First-principles data

r²SCAN ΔSCF gives a Zn atom (neighbours O at 1.95, 1.95, 1.98 and 2.02 Å; nearest metal In at 2.97 Å; 3.88 Å from the defect) at interstitial H (charge +1; as a hydroxyl; nearest metals Zn at 2.3 Å, Zn at 2.6 Å, Zn at 2.6 Å, Zn at 2.7 Å and Ga at 2.8 Å) in amorphous InGaZnO4 (remark: not checked against measurements; a learned potential made the glass; without the cell's charged background, about 0.2 eV higher per unit of positive charge) a core-level Zn 2p binding-energy shift (relative to its element's mean in the defect-free film) of 0.21 eV.